tantalum digermanide (TaGe2) [I4/mmm] by MACE-MPA-0 (machine-learned potential) -> formation energy -0.18 eV/atom
Sn5Si7 [Cm] by LDA (remark: doubtful: it includes the strain energy of another functional's geometry) -> formation energy 0.23 eV/atom
Mo2CuAl9 [P312] by AM05 -> formation energy -0.17 eV/atom
K3Ag2AuCl6 [C2/m] by GGA-PBEsol -> formation energy -1.13 eV/atom
Ga3Al2Bi3Sb2 [C2] by GGA-PBEsol -> formation energy 0.01 eV/atom
silver arsenide (Ag3As) [Pmmn] by PBEsol+D3(BJ) (remark: doubtful: it includes the strain energy of another functional's geometry) -> formation energy 0.11 eV/atom
Li3YAs2 [P-3m1] by r²SCAN -> formation energy -1.19 eV/atom
WPtCu [P4/nmm] by PET-OMat-S (machine-learned potential) -> formation energy -0.15 eV/atom
TiNi2Al3 [P4/mmm] by MS2 -> formation energy -0.58 eV/atom
CrB3 [R-3m] by r2SCAN+rVV10 (remark: doubtful: it includes the strain energy of another functional's geometry) -> formation energy -0.19 eV/atom
Zr2PbAsTe2 [P-4m2] by r2SCAN+D3(BJ) -> formation energy -0.80 eV/atom
Ga3AlP3As [Amm2] by r2SCAN+SOC -> formation energy -0.55 eV/atom
Nb2Ru6B [Fm-3m] by r2SCAN+SOC -> formation energy -0.33 eV/atom
RbZn2AlS4 [I-42m] by PET-MAD-S 1.6+D3(BJ) (machine-learned potential) -> formation energy -1.13 eV/atom
CrNi3Zn2 [P4/mmm] by r²SCAN -> formation energy -0.07 eV/atom
GaBNAs [Pmc21] by PET-OMat-S (machine-learned potential) -> formation energy -0.17 eV/atom
Ge3Si4C7 [R3m] by AM05 (remark: doubtful: it includes the strain energy of another functional's geometry) -> formation energy 0.03 eV/atom
V3Te [Pm-3m] by r²SCAN -> formation energy 0.00 eV/atom
In2IBr [C2/m] by r²SCAN (remark: doubtful: it includes the strain energy of another functional's geometry) -> formation energy -0.69 eV/atom
Ti2Ru [I4/mmm] by HSE (remark: doubtful: it includes the strain energy of another functional's geometry) -> formation energy -0.64 eV/atom
SrGaTaO5 [C2/c] by TM -> formation energy -2.75 eV/atom
MoAu6Al [P4/mmm] by GGA-PBEsol (remark: not the ground state) -> formation energy 0.11 eV/atom
KBr2Cl [R-3m] by LDA -> formation energy -1.10 eV/atom
Li2ZnSiS4 [I-4] by optB88-vdW -> formation energy -1.19 eV/atom
TiRe3S5Te3 [P3m1] by GAM (remark: doubtful: it includes the strain energy of another functional's geometry) -> formation energy 0.05 eV/atom
CsKBr2 [Fm-3m] by r²SCAN -> formation energy -2.04 eV/atom
CsAgBr2 [P4/nmm] by MACE-MPA-0+D3(BJ) (machine-learned potential) -> formation energy -1.29 eV/atom
SrLaZnIn [F-43m] by MS-PBEl -> formation energy -0.35 eV/atom
TiNbMo3Al [Amm2] by HSE -> formation energy -0.06 eV/atom
SrPdO3 [P63mc] by r²SCAN -> formation energy -1.60 eV/atom
La4Pt2Si5Ge [Fmm2] by r²SCAN -> formation energy -1.05 eV/atom
NaKBr2 [Fm-3m] by LDA -> formation energy -2.05 eV/atom